Relaxed structures from a DFT study of an adlayer of atomic Si on Al/Cu-terminated η2-CuAl(001) (axes b < c < a)

They can include metastable forms and reference structures, such as a clean host or a free molecule. Learned potentials proposed many of the starting structures, and made any amorphous part.

A slab (Al60Cu55Si22), relaxed in rev-vdW-DF2 with the first 80 atoms held:
137
Lattice="11.861 0 0 -5.7262 10.3872 0 0 0 27.5" pbc="T T F"
Al 3.222 1.439 6
Cu 5.719 1.651 6.026
Al -0.295 3.516 6
Cu 2.202 3.728 6.026
Al 8.048 5.594 6
Cu -1.315 5.806 6.026
Al 4.531 7.671 6
Cu 7.028 7.883 6.026
Al 1.013 9.749 6
Cu 3.511 9.961 6.026
Al 8.217 1.863 6.053
Al 4.699 3.94 6.053
Al 1.182 6.018 6.053
Al -2.335 8.095 6.053
Al 6.008 10.173 6.053
Cu 1.074 1.818 7.314
Cu 9.417 3.895 7.314
Cu 5.9 5.973 7.314
Cu 2.382 8.05 7.314
Cu -1.135 10.128 7.314
Cu 10.333 1.429 7.399
Cu 6.815 3.507 7.399
Cu 3.298 5.584 7.399
Cu -0.219 7.662 7.399
Cu -3.737 9.739 7.399
Al 5.745 1.694 8.638
Al 2.228 3.772 8.638
Al -1.29 5.849 8.638
Al 7.054 7.926 8.638
Al 3.536 10.004 8.638
Al 2.954 0.985 8.86
Al -0.563 3.063 8.86
Al 7.78 5.14 8.86
Al 4.263 7.217 8.86
Al 0.745 9.295 8.86
Al 0.163 0.276 9.083
Al 8.507 2.353 9.083
Al 4.989 4.431 9.083
Al 1.472 6.508 9.083
Al -2.046 8.586 9.083
Cu 7.436 0.541 10.321
Cu 3.919 2.618 10.321
Cu 0.401 4.696 10.321
Cu -3.116 6.773 10.321
Cu 5.227 8.851 10.321
Cu 4.834 0.152 10.406
Cu 1.317 2.229 10.406
Cu -2.201 4.307 10.406
Cu 6.143 6.384 10.406
Cu 2.625 8.462 10.406
Al 9.552 0.107 11.668
Cu 0.189 0.319 11.694
Al 2.686 0.531 11.72
Al 6.035 2.185 11.668
Cu 8.532 2.397 11.694
Al -0.832 2.608 11.72
Al 2.517 4.262 11.668
Cu 5.015 4.474 11.694
Al 7.512 4.686 11.72
Al -1 6.34 11.668
Cu 1.497 6.551 11.694
Al 3.995 6.763 11.72
Al -4.518 8.417 11.668
Cu -2.02 8.629 11.694
Al 0.477 8.841 11.72
Cu 7.404 0.486 12.982
Cu 3.886 2.564 12.982
Cu 0.369 4.641 12.982
Cu -3.148 6.718 12.982
Cu 5.195 8.796 12.982
Cu 4.802 0.097 13.067
Cu 1.284 2.175 13.067
Cu -2.233 4.252 13.067
Cu 6.111 6.33 13.067
Cu 2.593 8.407 13.067
Al 0.214 0.362 14.305
Al 8.557 2.44 14.305
Al 5.04 4.517 14.305
Al 1.523 6.595 14.305
Al -1.995 8.672 14.305
Al -1.238 5.87 14.549
Al 7.089 7.96 14.516
Al 3.542 10.043 14.517
Al 5.724 1.727 14.57
Al 2.25 3.833 14.56
Al 2.97 0.998 14.716
Al 4.253 7.194 14.706
Al -0.535 3.148 14.823
Al 7.832 5.186 14.768
Al 0.773 9.364 14.777
Cu 5.441 9.193 15.919
Cu 7.606 0.96 16.049
Cu 10.2 1.301 16.04
Cu 6.678 3.438 15.983
Cu -2.876 7.117 16.018
Cu -0.216 7.515 15.972
Cu 4.162 3.004 16.114
Cu -3.804 9.522 16.11
Cu 0.608 5.079 16.191
Cu 3.178 5.391 16.182
Al 0.555 0.944 17.186
Cu 3.174 1.048 17.184
Cu 4.325 7.377 17.174
Al 8.678 3.003 17.29
Al 5.445 5.05 17.374
Cu 7.944 5.347 17.366
Al 1.734 7.184 17.406
Al -1.649 8.906 17.359
Cu 0.746 9.576 17.352
Al 3.271 9.607 17.365
Cu -0.538 3.281 17.477
Al 2.025 3.314 17.541
Al 6.849 7.661 17.489
Al 5.797 1.727 17.746
Al -1.359 5.918 17.675
Si 10.169 1.277 18.452
Si 3.201 5.414 18.749
Si -3.686 9.951 18.728
Si 4.899 8.337 19.245
Si 3.782 1.447 19.476
Si -0.458 9.873 19.542
Si 8.638 4.329 19.559
Si 7.257 6.177 19.599
Si 1.812 9.325 19.569
Si 7.625 2.219 19.699
Si -1.646 7.81 19.749
Si 11.798 0.067 19.821
Si 0.359 2.496 19.792
Si -0.915 4.415 19.78
Si 5.211 5.112 20.075
Si 1.93 7.013 20.072
Si 2.511 3.394 20.199
Si 5.483 2.806 20.421
Si 9.045 0.529 20.509
Si -3.829 8.235 20.51
Si -0.181 6.341 20.853
Si 4.109 6.987 21.105

A slab (Al60Cu55Si22), relaxed in rev-vdW-DF2 with the first 80 atoms held:
137
Lattice="11.861 0 0 -5.7262 10.3872 0 0 0 27.5" pbc="T T F"
Al 3.222 1.439 6
Cu 5.719 1.651 6.026
Al -0.295 3.516 6
Cu 2.202 3.728 6.026
Al 8.048 5.594 6
Cu -1.315 5.806 6.026
Al 4.531 7.671 6
Cu 7.028 7.883 6.026
Al 1.013 9.749 6
Cu 3.511 9.961 6.026
Al 8.217 1.863 6.053
Al 4.699 3.94 6.053
Al 1.182 6.018 6.053
Al -2.335 8.095 6.053
Al 6.008 10.173 6.053
Cu 1.074 1.818 7.314
Cu 9.417 3.895 7.314
Cu 5.9 5.973 7.314
Cu 2.382 8.05 7.314
Cu -1.135 10.128 7.314
Cu 10.333 1.429 7.399
Cu 6.815 3.507 7.399
Cu 3.298 5.584 7.399
Cu -0.219 7.662 7.399
Cu -3.737 9.739 7.399
Al 5.745 1.694 8.638
Al 2.228 3.772 8.638
Al -1.29 5.849 8.638
Al 7.054 7.926 8.638
Al 3.536 10.004 8.638
Al 2.954 0.985 8.86
Al -0.563 3.063 8.86
Al 7.78 5.14 8.86
Al 4.263 7.217 8.86
Al 0.745 9.295 8.86
Al 0.163 0.276 9.083
Al 8.507 2.353 9.083
Al 4.989 4.431 9.083
Al 1.472 6.508 9.083
Al -2.046 8.586 9.083
Cu 7.436 0.541 10.321
Cu 3.919 2.618 10.321
Cu 0.401 4.696 10.321
Cu -3.116 6.773 10.321
Cu 5.227 8.851 10.321
Cu 4.834 0.152 10.406
Cu 1.317 2.229 10.406
Cu -2.201 4.307 10.406
Cu 6.143 6.384 10.406
Cu 2.625 8.462 10.406
Al 9.552 0.107 11.668
Cu 0.189 0.319 11.694
Al 2.686 0.531 11.72
Al 6.035 2.185 11.668
Cu 8.532 2.397 11.694
Al -0.832 2.608 11.72
Al 2.517 4.262 11.668
Cu 5.015 4.474 11.694
Al 7.512 4.686 11.72
Al -1 6.34 11.668
Cu 1.497 6.551 11.694
Al 3.995 6.763 11.72
Al -4.518 8.417 11.668
Cu -2.02 8.629 11.694
Al 0.477 8.841 11.72
Cu 7.404 0.486 12.982
Cu 3.886 2.564 12.982
Cu 0.369 4.641 12.982
Cu -3.148 6.718 12.982
Cu 5.195 8.796 12.982
Cu 4.802 0.097 13.067
Cu 1.284 2.175 13.067
Cu -2.233 4.252 13.067
Cu 6.111 6.33 13.067
Cu 2.593 8.407 13.067
Al 0.214 0.362 14.305
Al 8.557 2.44 14.305
Al 5.04 4.517 14.305
Al 1.523 6.595 14.305
Al -1.995 8.672 14.305
Al 5.771 1.74 14.532
Al 2.228 3.807 14.538
Al -1.25 5.922 14.47
Al 3.55 10.046 14.54
Al 7.066 7.973 14.555
Al 2.948 0.954 14.665
Al 4.279 7.25 14.743
Al -0.563 3.126 14.804
Al 7.805 5.177 14.813
Al 0.79 9.351 14.772
Cu 10.276 1.281 16.005
Cu 4.119 3.025 15.98
Cu 0.621 5.043 16.049
Cu -0.252 7.508 15.95
Cu 7.684 0.921 16.059
Cu 6.728 3.351 16.115
Cu 3.127 5.451 16.086
Cu -2.925 7.11 16.059
Cu 5.421 9.274 16.06
Cu -3.837 9.523 16.16
Cu 3.029 1.139 17.084
Al 5.378 5.255 17.081
Al -1.508 5.513 17.24
Cu 4.253 7.436 17.229
Al -1.531 9.088 17.22
Al 8.9 2.92 17.312
Al 5.511 1.379 17.387
Cu -0.488 3.208 17.418
Cu 0.884 9.556 17.402
Al 0.399 0.852 17.454
Al 1.98 3.342 17.498
Al 1.646 7.215 17.468
Al 6.84 7.617 17.499
Cu 7.835 5.286 17.596
Al 3.409 9.831 17.626
Si 3.115 5.409 18.548
Si 6.39 3.464 18.668
Si -3.39 9.904 18.683
Si 5.022 8.086 19.346
Si 3.644 1.447 19.365
Si 9.47 1.569 19.41
Si -0.501 6.54 19.357
Si -1.249 4.335 19.577
Si 1.754 8.906 19.629
Si 5.738 0.085 19.72
Si -0.073 2.297 19.787
Si -1.495 8.637 19.825
Si -5.475 10.083 19.896
Si 8.317 4.427 20.044
Si 4.742 4.545 20.013
Si 7.373 6.563 19.984
Si 2.548 3.413 20.103
Si 1.701 6.573 20.14
Si 7.376 2.16 20.425
Si 3.748 9.838 20.354
Si -3.652 8.62 20.819
Si 5.329 6.532 21.152

A slab (Al60Cu55Si22), relaxed in rev-vdW-DF2 with the first 80 atoms held:
137
Lattice="11.861 0 0 -5.7262 10.3872 0 0 0 27.5" pbc="T T F"
Al 3.222 1.439 6
Cu 5.719 1.651 6.026
Al -0.295 3.516 6
Cu 2.202 3.728 6.026
Al 8.048 5.594 6
Cu -1.315 5.806 6.026
Al 4.531 7.671 6
Cu 7.028 7.883 6.026
Al 1.013 9.749 6
Cu 3.511 9.961 6.026
Al 8.217 1.863 6.053
Al 4.699 3.94 6.053
Al 1.182 6.018 6.053
Al -2.335 8.095 6.053
Al 6.008 10.173 6.053
Cu 1.074 1.818 7.314
Cu 9.417 3.895 7.314
Cu 5.9 5.973 7.314
Cu 2.382 8.05 7.314
Cu -1.135 10.128 7.314
Cu 10.333 1.429 7.399
Cu 6.815 3.507 7.399
Cu 3.298 5.584 7.399
Cu -0.219 7.662 7.399
Cu -3.737 9.739 7.399
Al 5.745 1.694 8.638
Al 2.228 3.772 8.638
Al -1.29 5.849 8.638
Al 7.054 7.926 8.638
Al 3.536 10.004 8.638
Al 2.954 0.985 8.86
Al -0.563 3.063 8.86
Al 7.78 5.14 8.86
Al 4.263 7.217 8.86
Al 0.745 9.295 8.86
Al 0.163 0.276 9.083
Al 8.507 2.353 9.083
Al 4.989 4.431 9.083
Al 1.472 6.508 9.083
Al -2.046 8.586 9.083
Cu 7.436 0.541 10.321
Cu 3.919 2.618 10.321
Cu 0.401 4.696 10.321
Cu -3.116 6.773 10.321
Cu 5.227 8.851 10.321
Cu 4.834 0.152 10.406
Cu 1.317 2.229 10.406
Cu -2.201 4.307 10.406
Cu 6.143 6.384 10.406
Cu 2.625 8.462 10.406
Al 9.552 0.107 11.668
Cu 0.189 0.319 11.694
Al 2.686 0.531 11.72
Al 6.035 2.185 11.668
Cu 8.532 2.397 11.694
Al -0.832 2.608 11.72
Al 2.517 4.262 11.668
Cu 5.015 4.474 11.694
Al 7.512 4.686 11.72
Al -1 6.34 11.668
Cu 1.497 6.551 11.694
Al 3.995 6.763 11.72
Al -4.518 8.417 11.668
Cu -2.02 8.629 11.694
Al 0.477 8.841 11.72
Cu 7.404 0.486 12.982
Cu 3.886 2.564 12.982
Cu 0.369 4.641 12.982
Cu -3.148 6.718 12.982
Cu 5.195 8.796 12.982
Cu 4.802 0.097 13.067
Cu 1.284 2.175 13.067
Cu -2.233 4.252 13.067
Cu 6.111 6.33 13.067
Cu 2.593 8.407 13.067
Al 0.214 0.362 14.305
Al 8.557 2.44 14.305
Al 5.04 4.517 14.305
Al 1.523 6.595 14.305
Al -1.995 8.672 14.305
Al 5.768 1.745 14.521
Al 2.238 3.814 14.527
Al -1.254 5.918 14.461
Al 7.057 8.019 14.536
Al 3.583 10.013 14.563
Al 2.943 0.954 14.665
Al 0.79 9.348 14.742
Al -0.564 3.126 14.778
Al 7.808 5.175 14.812
Al 4.278 7.271 14.802
Cu -0.263 7.541 15.907
Cu 7.65 0.891 16.016
Cu 10.272 1.304 15.971
Cu 4.129 3.013 15.97
Cu 0.6 5.045 16.016
Cu -2.903 7.114 16.023
Cu 6.768 3.321 16.117
Cu 3.105 5.43 16.136
Cu -3.85 9.548 16.174
Cu 5.366 9.302 16.309
Cu 3.019 1.17 17.085
Al 5.39 5.204 17.051
Al -1.427 5.646 17.269
Cu 4.168 7.342 17.333
Al 6.868 7.495 17.309
Al -1.58 9.009 17.302
Al 5.508 1.33 17.392
Al 8.879 2.771 17.404
Cu -0.542 3.259 17.378
Al 1.948 3.372 17.436
Cu 0.859 9.485 17.38
Al 0.373 0.933 17.5
Cu 7.91 5.212 17.572
Al 1.449 7.06 17.576
Al 3.284 10.076 17.729
Si 6.36 3.44 18.629
Si 3.157 5.408 18.616
Si -3.411 10.035 18.727
Si 5.235 8.82 18.858
Si 3.637 1.544 19.378
Si -1.54 4.417 19.523
Si -0.539 6.519 19.546
Si 9.285 1.603 19.634
Si 1.725 8.865 19.604
Si -0.268 2.453 19.746
Si 7.185 6.597 19.715
Si 5.696 0.053 19.75
Si -1.55 8.618 19.905
Si 2.355 3.485 20.026
Si 0.391 0.019 20.136
Si 4.701 4.293 20.189
Si 8.057 4.476 20.153
Si 1.71 6.546 20.221
Si 4.824 6.744 20.152
Si 3.713 9.803 20.398
Si 7.146 2.184 20.527
Si -3.778 8.543 20.694
